DFT results

| Crystal | Case | Method | Remark | Result |
|---|---|---|---|---|
| Ru(0001) (clean surface) | reaction MoO2(acac)2 → MoO(acac)2* + O* (MoO2(acac)2 = bis(acetylacetonato)dioxomolybdenum), A = 1.57 nm² per cell | optB88-vdW//r2SCAN+rVV10 | not checked against measurements; other bonds change too | reaction energy before product desorption, relative to the separated reactants -3.19 eV |
| a-InGaZnO₄ with a surface OH coverage of 6.9 per nm² | reaction O-H* + MoF6 → O-MoF5* + HF (with that O pulled off the surface in the product's settled form), A = 1.16 nm² per cell | rev-vdW-DF2//r2SCAN+rVV10 | not checked against measurements; one patch of a glass that a learned potential made; other bonds change too; the slab has a lower form | reaction energy before product desorption, relative to the separated reactants -1.32 eV; overall energy change of reaction from isolated reactants to isolated products -0.42 eV; by-product desorption energy 0.90 eV |
| a-MoO₃ with 4.1 OH/nm² (Mo native oxide model) | reaction O-H* + Ru(EtCp)2 → O-Ru(EtCp)* + EtCpH (Ru(EtCp)2 = bis(ethylcyclopentadienyl)ruthenium) at a full inhibitor layer of 3-hexyne (bound by hexyne + H* → C6H11*; 2.7 per nm²), A = 1.46 nm² per cell | optB88-vdW//r2SCAN+rVV10 | not checked against measurements; one patch of a glass that a learned potential made | overall energy change of reaction from isolated reactants to isolated products 1.53 eV |
| Cu(111) (clean surface) | reaction [C2H3O2]* + Ru(PhEt)(Et-chd) → [C2H3O2]Ru(PhEt)* + Et-chd (Ru(PhEt)(Et-chd) = (1-ethyl-1,4-cyclohexadiene)(ethylbenzene)ruthenium) at a full inhibitor layer of acetic acid (bound by AcOH → C2H3O2* + ½ H2; 6.7 per nm²), less one molecule per cell,, A = 1.48 nm² per cell | rev-vdW-DF2//r2SCAN+rVV10 | not checked against measurements | overall energy change of reaction from isolated reactants to isolated products 1.66 eV |
| a-SiO₂ (F coverage: 4.1 nm⁻²) | reaction Ru(PhEt)(Et-chd) → Ru(PhEt)* + Et-chd (Ru(PhEt)(Et-chd) = (1-ethyl-1,4-cyclohexadiene)(ethylbenzene)ruthenium), A = 1.45 nm² per cell | rev-vdW-DF2//r2SCAN+rVV10 | not checked against measurements; a structure isn't fully relaxed; one patch of a glass that a learned potential made; the slab has a lower form | overall energy change of reaction from isolated reactants to isolated products 2.97 eV |
| a-Si₃N₄ with 4.3 NH₂/nm² and 4.3 NH/nm² | reaction Ru(tmm)(CO)3 → Ru(tmm)(CO)2* + CO (Ru(tmm)(CO)3 = tricarbonyl(trimethylenemethane)ruthenium) at a full inhibitor layer of phenol (bound by phenol → C6H5O* + H*; 1.7 per nm²), less one molecule per cell,, A = 1.16 nm² per cell | HSE06-D3(BJ)//r2SCAN+rVV10 | not checked against measurements; its edge-sharing tetrahedra may be unusually reactive; one patch of a glass that a learned potential made; the slab has a lower form | reaction energy before product desorption, relative to the separated reactants -0.01 eV; overall energy change of reaction from isolated reactants to isolated products 0.23 eV |
| clean distorted cubic-phase TaN(100) | reaction Ta(NMe2)5 → Ta(NMe2)4* + NMe2* (Ta(NMe2)5 = pentakis(dimethylamido)tantalum), A = 1.54 nm² per cell | RPBE//r2SCAN+rVV10 | not checked against measurements; a structure isn't fully relaxed; its electronic state is in doubt; the ideal slab's distortion is peculiar to this cell | reaction energy before product desorption, relative to the separated reactants -0.99 eV |
| monoclinic HfO₂(1̄11) hydroxylated to 2.3 OH/nm² at terminal sites and 2.3 OH/nm² at bridging sites | reaction O-H* + Ru(tmm)(CO)3 → O-Ru(CO)3(tmm·H)* (Ru(tmm)(CO)3 = tricarbonyl(trimethylenemethane)ruthenium), A = 1.31 nm² per cell | rev-vdW-DF2//r2SCAN+rVV10 | not checked against measurements; includes a surface proton's move; the reference surface relaxed to a lower form; the surface rearranged as it relaxed | reaction energy before product desorption, relative to the separated reactants -0.33 eV |
| NH₂/H-terminated Si(100)-(2×1) (one of each per dimer, all NH₂ on the same side of the dimer row) | reaction Si-H* + Ru(tmm)(CO)3 → Si-Ru(CO)3(tmm·H)* (Ru(tmm)(CO)3 = tricarbonyl(trimethylenemethane)ruthenium), A = 1.18 nm² per cell | ωB97M-V//r2SCAN+rVV10 | not checked against measurements | reaction energy before product desorption, relative to the separated reactants -0.59 eV |
| W(110) (clean surface) | reaction [C4H9S]* + AlMe3 → Me* + [C4H9S]AlMe2* (AlMe3 = trimethylaluminium) at a full inhibitor layer of butanethiol (bound by BuSH → C4H9S* + ½ H2; 6.1 per nm²), less one molecule per cell,, A = 1.48 nm² per cell | r2SCAN+rVV10 | not checked against measurements; the reference layer relaxed to a lower form | reaction energy before product desorption, relative to the separated reactants -0.63 eV |
| Si₀.₅Ge₀.₅(100) surface with each dimer's Si bearing OH and its Ge bearing H, on alternate sides of the dimer row | reaction HfCl4 → HfCl3* + Cl* (opening one of the surface's Si-Si bonds), A = 1.22 nm² per cell | HSE06-D3(BJ)//r2SCAN+rVV10 | not checked against measurements; one random arrangement of the alloy | reaction energy before product desorption, relative to the separated reactants 1.23 eV |
| bare Mo(110) | reaction [C6H5N]H* + AlCl3 → [C6H5N]AlCl2* + HCl at a full inhibitor layer of aniline (bound by aniline → C6H6N* + ½ H2; 2.6 per nm²), 1.54 nm² cell | rev-vdW-DF2//r2SCAN+rVV10 | not checked against measurements | overall energy change of reaction from isolated reactants to isolated products 0.74 eV |
| a-Al₂O₃ with a surface OH coverage of 7.2 per nm² | reaction C10H23OSi* + H2 → C10H24OSi + H* at a full inhibitor layer of (dimethylamino)dimethyl(octyl)silane (bound by SiMe2(nOct)(NMe2) + H* → SiC10H23* + C2H7N; 2.7 per nm²), A = 1.11 nm² per cell | r2SCAN+rVV10 | this method missed its lab check on layers' densities and losses; one patch of a glass that a learned potential made; the slab has a lower form | reaction energy before product desorption, relative to the separated reactants 1.56 eV; overall energy change of reaction from isolated reactants to isolated products 2.58 eV; by-product desorption energy 1.02 eV |
| disordered RuO₂ on Ru(0001) with an OH density of 3.8 nm⁻² (ruthenium native-oxide model) | reaction O-H* + Hf(NMe2)4 → O-Hf(NMe2)3* + HNMe2 (Hf(NMe2)4 = tetrakis(dimethylamido)hafnium) at a full inhibitor layer of bis(dimethylamino)dimethylsilane (bound by SiMe2(NMe2)2 + H* → SiC4H12N* + C2H7N; 1.9 per nm²), A = 1.57 nm² per cell | rev-vdW-DF2//r2SCAN+rVV10 | not checked against measurements; its electronic state is in doubt; one patch of a glass that a learned potential made | reaction energy before product desorption, relative to the separated reactants -0.67 eV; overall energy change of reaction from isolated reactants to isolated products -1.24 eV |
| wurtzite-type CoO(0001) surface with a bridging OH coverage of 5.7 nm⁻² (model of the native oxide of Co) | reaction O-H* + HfCl4 → O-HfCl3* + HCl at a full inhibitor layer of (dimethylamino)trimethylsilane (bound by SiMe3(NMe2) + H* → SiC3H9* + C2H7N; 2.8 per nm²), A = 1.40 nm² per cell | optB88-vdW//r2SCAN+rVV10 | not checked against measurements; other bonds change too; the inhibitors move aside, over an unknown barrier; this method nearly closes the oxide's gap | overall energy change of reaction from isolated reactants to isolated products -0.05 eV |
| bare (100) face of TiN | reaction MoCl5 → MoCl4* + Cl* at a full inhibitor layer of CF3C2H4SH (bound by CF3C2H4SH → C3H4SF3* + ½ H2; 5.6 per nm²), less one molecule per cell,, A = 1.78 nm² per cell | r2SCAN+rVV10 | not checked against measurements; a product has no bond to the surface, and might desorb | reaction energy before product desorption, relative to the separated reactants -1.26 eV |
| 4H-SiC(0001) slab with every top-layer silicon atom terminated by one hydrogen atom | reaction Ru(tmm)(CO)3 → Ru(tmm)(CO)2* + CO (Ru(tmm)(CO)3 = tricarbonyl(trimethylenemethane)ruthenium), A = 0.98 nm² per cell | HSE06-D3(BJ)//r2SCAN+rVV10 | not checked against measurements; on the hexagonally stacked one of this polytype's two terraces | reaction energy before product desorption, relative to the separated reactants 0.75 eV; overall energy change of reaction from isolated reactants to isolated products 0.92 eV; by-product desorption energy 0.17 eV |
| OH-terminated wurtzite ZnO(0001) with a bridging hydroxyl density of 5.6 nm⁻² | reaction MoCl5 → MoCl3* + Cl* + Cl* (in which further bonds part too), A = 1.08 nm² per cell | optB88-vdW//r2SCAN+rVV10 | not checked against measurements; other bonds change too; the polar slab has an unscreened field | E(adsorbed products) − E(separated reactants), with the surface annealed -5.52 eV |
| Ir(111) (clean surface) | reaction HfCp(NMe2)3 → C11H22HfN3* + H* (by C-H scission; HfCp(NMe2)3 = (cyclopentadienyl)tris(dimethylamido)hafnium), A = 1.02 nm² per cell | optB88-vdW//r2SCAN+rVV10 | not checked against measurements | reaction energy before product desorption, relative to the separated reactants -2.89 eV |
| amorphous WO3 with 4.1 OH per nm² (a model of tungsten's native oxide) | reaction MoCl5 → MoCl4* + Cl* at a full inhibitor layer of trimethoxy(propyl)silane (bound by Si(nPr)(OMe)3 + H* → SiC5H13O2* + CH4O; 2.0 per nm²), less one molecule per cell,, 1.46 nm² cell | HSE06-D3(BJ)//r2SCAN+rVV10 | not checked against measurements; in the adsorbed product the ligand only bridges to the surface; one patch of a glass that a learned potential made | reaction energy before product desorption, relative to the separated reactants -0.87 eV |